First-principles data

According to HSE06 hybrid DFT, a pair made of Mg replacing B and C replacing N in h-boron nitride (at the measured lattice, charge +1, spin 1/2, about Cs symmetry, nucleus: N with 3 B at 1.44 to 1.45 Å, 2.45 Å from the atom with the most spin, mean of 2 alike, the higher in isotropic coupling's size of 2 such) has a p-projected spin magnetization within the atom's PAW sphere of 0.025 electrons.
According to HSE06 hybrid DFT, Ga on Zr's site next to Sc on Zr's site in monoclinic ZrO2 (space group P21/c) (charge -1, spin 1/2, about C1 symmetry, nucleus: O with 1 Ga at 2.11 Å, 1 Zr at 2.28 Å and 1 Sc at 2.29 Å, with the most spin) (remark: this charge is never the stable one) has a p-projected spin magnetization within the atom's PAW sphere of 0.712 electrons.
According to HSE06 hybrid DFT, a pair made of an O self-interstitial and Sn replacing In in bixbyite indium(III) oxide (space group Ia-3) (charge 0, spin 1/2, on the In site with 6 O at a mean 2.19 Å, about C1 symmetry, nucleus: O with 4 In at 2.08 to 2.25 Å, 2.52 Å from the atom with the most spin) (remark: this charge is never the stable one) has a p-projected spin magnetization within the atom's PAW sphere of 0.023 electrons.
At the HSE06 hybrid DFT level, a pair made of W replacing Hf and Ca replacing Hf in baddeleyite-type hafnia (charge +1, spin 1/2, about C1 symmetry, nucleus: O with 3 Hf at 2.04 to 2.16 Å, 2.61 Å from the atom with the most spin) (remark: this charge is never the stable one) shows a p-projected spin magnetization within the atom's PAW sphere of 0.081 electrons.
At the HSE06 hybrid DFT level, a pair made of Ti replacing Hf and F replacing O in hafnon (hafnium orthosilicate) (charge -1, spin 1, about Cs symmetry, nucleus: O with 1 Si at 1.61 Å, 1 Hf at 2.13 Å and 1 Ti at 2.26 Å, 2.26 Å from the atom with the most spin) shows a p-projected spin magnetization within the atom's PAW sphere of -0.003 electrons.
According to HSE06 hybrid DFT, Ca replacing Al in corundum (aluminum oxide) (charge 0, spin 1/2, about C1 symmetry, nucleus: O with 3 Al at 1.86 to 1.96 Å, 1 O at 2.12 Å and 1 Ca at 2.15 Å, with the most spin) has a p-projected spin magnetization within the atom's PAW sphere of 0.397 electrons.
At the HSE06 hybrid DFT level, a pair made of Zr replacing Al and Ti replacing Al in AlN (aluminum nitride) (charge 0, spin 1, about Cs symmetry, nucleus: N with 3 Al at 1.88 to 1.92 Å, 1 Ti at 2.04 Å and 1 Zr at 2.70 Å, 2.04 Å from the atom with the most spin) (remark: the ground state is unsure) shows a p-projected spin magnetization within the atom's PAW sphere of -0.001 electrons.
At the HSE06 hybrid DFT level, a pair made of Zr replacing Ga and Be replacing Ga in beta-gallium(III) oxide (charge +1, spin 1/2, on the Ga site with 4 O at a mean 1.84 Å and the Ga site with 6 O at a mean 2.00 Å, about C1 symmetry, nucleus: O with 1 Be at 1.87 Å and 2 Ga at 2.11 Å, with the most spin) shows a p-projected spin magnetization within the atom's PAW sphere of 0.722 electrons.
According to HSE06 hybrid DFT, a pair made of P replacing N and B replacing Ga in GaN (gallium(III) nitride) (charge +1, spin 1/2, about Cs symmetry, nucleus: N with 1 B at 1.57 Å and 3 Ga at 2.02 to 2.05 Å, 2.83 Å from the atom with the most spin, mean of 2 alike) (remark: this charge is never the stable one) has a p-projected spin magnetization within the atom's PAW sphere of 0.069 electrons.
At the HSE06 hybrid DFT level, Sc replacing La in hexagonal lanthana (space group P-3m1) (charge +1, spin 1/2, about Cs symmetry, nucleus: O with 1 Sc at 2.01 Å and 3 La at 2.45 to 2.62 Å, 3.01 Å from the atom with the most spin, mean of 2 alike) shows a p-projected spin magnetization within the atom's PAW sphere of 0.040 electrons.
According to HSE06 hybrid DFT, a pair made of N replacing O and La replacing Zr in ZrSiO4 (zirconium orthosilicate) (space group I41/amd) (charge +1, spin 1/2, about C1 symmetry, nucleus: O with 1 Si at 1.61 Å, 1 Zr at 2.17 Å and 1 La at 2.29 Å, 4.84 Å from the atom with the most spin) (remark: a lower, rearranged state exists) has a p-projected spin magnetization within the atom's PAW sphere of 0.005 electrons.
According to HSE06 hybrid DFT, a pair made of Mg replacing Zn and Cu replacing Zn in ZnO (zinc(II) oxide) (charge +1, spin 1, about C1 symmetry, nucleus: O with 1 Cu at 1.89 Å and 3 Zn at 1.99 to 2.04 Å, 1.89 Å from the atom with the most spin) has a p-projected spin magnetization within the atom's PAW sphere of 0.136 electrons.
According to HSE06 hybrid DFT, a pair made of the Mg vacancy and Ti replacing Mg in MgO (magnesia) (charge +1, spin 1/2, about Cs symmetry, nucleus: O with 6 Mg at 2.08 to 2.14 Å, 2.94 Å from the atom with the most spin, mean of 2 alike) (remark: HSE06, which gave the structure, may spread the hole too far) has a p-projected spin magnetization within the atom's PAW sphere of 0.025 electrons.
At the HSE06 hybrid DFT level, a pair made of F replacing O and As replacing Ge in argutite (germania) (charge +1, spin 1/2, about Cs symmetry, nucleus: O with 2 Ge at 1.86 to 1.93 Å and 1 As at 1.90 Å, 1.9 Å from the atom with the most spin) (remark: this charge is never the stable one) shows a p-projected spin magnetization within the atom's PAW sphere of 0.094 electrons.
At the HSE06 hybrid DFT level, a pair made of Sc replacing Hf and F replacing O in HfZrO4 (HZO) (space group Pc) (polar orthorhombic phase, Hf and Zr in alternate (001) planes, charge +1, spin 1/2, on the O site with 2 Hf and 1 Zr at a mean 2.11 Å, about C1 symmetry, nucleus: O with 2 Zr at 2.03 to 2.27 Å and 1 Hf at 2.12 Å, 2.56 Å from the atom with the most spin) (remark: a lower, rearranged state exists) shows a p-projected spin magnetization within the atom's PAW sphere of 0.087 electrons.
According to HSE06 hybrid DFT, a pair made of O replacing P and O replacing P in InP (indium(III) phosphide) (charge +1, spin 1/2, about Cs symmetry, nucleus: O with 3 In at 2.21 Å, part of the defect, 3.05 Å from the atom with the most spin) (remark: this charge is never the stable one) has a p-projected spin magnetization within the atom's PAW sphere of 0.027 electrons.
At the HSE06 hybrid DFT level, Pd replacing Si in beta-silicon nitride (charge +1, spin 1/2, about Cs symmetry, nucleus: N with 2 Si at 1.72 to 1.74 Å and 1 Pd at 1.96 Å, 1.96 Å from the atom with the most spin, mean of 2 alike) shows a p-projected spin magnetization within the atom's PAW sphere of 0.118 electrons.
At the HSE06 hybrid DFT level, Pt replacing Ti in rutile titania (charge +2, spin 1, about C1 symmetry, nucleus: O with 3 Ti at 1.96 to 1.97 Å, 2.76 Å from the atom with the most spin, mean of 3 alike) shows a p-projected spin magnetization within the atom's PAW sphere of 0.021 electrons.